Formula & Case & Method & Remark & Quadrupole coupling C_Q of ¹⁷O [MHz] & Field-gradient asymmetry η \\
\hline
amorphous InGaZnO$_{4}$ & O atom (bonded to 1 Ga and 2 Zn; 2.82 Å from the defect) at an O vacancy holding one H (charge +1; as H on metal; the missing O was bonded to 3 In and 1 Zn; nearest metals Zn at 1.9 Å, In at 2.0 Å, In at 2.4 Å, In at 2.4 Å and Ga at 3.5 Å) & r²SCAN & such values missed their lab check; a learned potential made the glass & 5.64 & 0.56 \\